First-principles data

[DFT-r2SCAN] Ge3Si3N8 in C2, Al substituting for Si (site 2 of 2), 1 in 6: total spin moment ms of the cell = 0.999 μB, maximum local spin moment = 0.099 μB
[PBE0] InGa3Al2P6 in P1, neutral P interstitial, 24-atom cell (remark: doubtful): total spin moment ms of the cell = 0.500 μB, maximum local spin moment = 0.106 μB
[DFT-PBEsol] orthorhombic Mg3VN3 in Cmcm, #63, O substitutional on N (5-fold site), 1 in 12 (remark: doubtful: the moment doesn't fit the electron count, so bands are partly filled on this k-mesh): total spin moment ms of the cell = 0.888 μB, maximum local spin moment = 0.570 μB
[mBJ] tetragonal Li2ZnCl4 in I41/amd, #141, Te substitutional on Cl, 1 in 16 (remark: doubtful): total spin moment ms of the cell = 1 μB, maximum local spin moment = 0.501 μB
[r2SCAN+D4] orthorhombic SiO2 in Ima2, #46, N substitutional on O (site 3 of 3), 12.5% N: total spin moment ms of the cell = 1 μB, maximum local spin moment = 0.575 μB
[PW91+U] tetragonal Pb2TiSnO6 in I4mm, #107, neutral O self-interstitial, 30-atom cell: total spin moment ms of the cell = 1.987 μB, maximum local spin moment = 0.996 μB
[WC] beta-Ge3N4, neutral vacant N site (site 2 of 2), 28-atom cell (remark: doubtful): total spin moment ms of the cell = 0.489 μB, maximum local spin moment = 0.081 μB
[DFT-PBEsol] rhombohedral MgSiN2 in R3m, #160, C substitutional on N (4-fold site), 7.14% C: total spin moment ms of the cell = 0.999 μB, maximum local spin moment = 0.312 μB